Calculated properties

With DD-PBE0 on HSE06 geometries, we obtain for In_Hf-Ti_Hf in monoclinic HfO2 (P21/c) (charge 0, spin 1/2, about C1 symmetry, nucleus: Ti with 7 O at 1.89 to 2.27 Å, part of the defect, 2.05 Å from the atom with the most spin) (remark: a lower, rearranged state exists) a net spin on the atom (in its Voronoi cell) of -0.034 electrons.

With DD-PBE0 on HSE06 geometries, we obtain for C_O-Sc_Zr in m-ZrO2 (charge +1, spin 1, on the O site with 3 Zr at a mean 2.09 Å, about C1 symmetry, nucleus: Sc with 6 O at 2.03 to 2.22 Å and 1 C at 2.37 Å, part of the defect, 2.37 Å from the atom with the most spin) a net spin on the atom (in its Voronoi cell) of 0.079 electrons.